Calculations on Hg on Hf's site in monoclinic HfO2 (space group P21/c) (charge -3, spin 1/2, about C1 symmetry, nucleus: O with 2 Hf at 1.93 to 2.01 Å and 1 Hg at 2.28 Å, 2.28 Å from the atom with the most spin) with HSE06 (remark: this charge is never the stable one) yield a principal ¹⁷O hyperfine value (smallest in size) of -72.1 MHz, a principal ¹⁷O hyperfine value (middle in size) of -72.2 MHz, a principal ¹⁷O hyperfine value (largest in size) of -92.2 MHz and a core-polarization part of the isotropic ¹⁷O hyperfine coupling of 4.30 MHz.